Computed values

compound	space group	system	method	result
cubic Ta-Ti compound TaTi$_2$	Fd$\bar{3}$m	-	rev-vdW-DF2+SOC	net magnetization 0.49 μB per atom
monoclinic MnBGe	P2$_1$/m	fixed MnBSi cell	DFT-r2SCAN	computed E$_g$ 0.00 eV
tetragonal Sc-Co-Pd compound Sc$_5$Co$_4$Pd	P4/mmm	biaxially strained by -2% in the (001) plane	DFT-r2SCAN	out-of-plane strain ε$_⊥$ for the (001) orientation 1.610 %
NbRu5RhAl5	I-4m2	-	HSEsol+SOC	volume per atom 13.3 A^3/atom